First-principles data

At the PBE level, the (010) BaPI surface (space group Cc) (film thickness 5.1 Å) (remark: doubtful: the cells may differ in a second way, such as a distortion that only some of them made, so their differences needn't come from the stated change) shows an average nearest-neighbor distance ⟨dNN⟩ of 2.816 angstrom, a slab thickness between the outermost nuclei of 4.192 angstrom and a shortest nearest-neighbor distance of 2.567 angstrom.
At the MACE-MPA-0 (machine-learned potential) level, the (11-20) YSc2AlN4 surface (space group R3m) (film thickness 4.8 Å) shows a surface energy per unit area of 2.07 J/m^2.
According to PBEsol, neutral V_{Se} (next to 6 Pb) in Pb2SnSe3 (space group P-3m1) (cell size N_atoms = 24) has a mean outward relaxation of the nearest neighbours around the defect of -0.093 angstrom and a largest host-atom relaxation distance of 0.130 angstrom.
According to LDA, C_{N} (site 1 of 4) in ordered Ga0.25Al0.75N (space group P3m1) (1/16 substitution) (remark: doubtful) has a total magnetization of the cell of 0.375 μ_B and a largest local spin magnetic moment μ_spin of 0.141 μ_B.